beta-Si<sub>3</sub>N<sub>4</sub>, defect pair of a nitrogen-site vacancy and a hafnium atom occupying a silicon lattice site, N site, CN = 3 (Si), d<sub>avg</sub> = 1.73 Å, M = 0 μB (q = -1), 1 μB (q = -2), metastable at q = -2 | HISS + one-dimensional multiphonon theory with HSE06 coupling (remark: other routes probably dominate; such values missed their lab check badly, and real capture can be far faster) | electron capture cross section by direct multiphonon emission at 300 K for the defect in charge state -1: 1.4e-21 cm²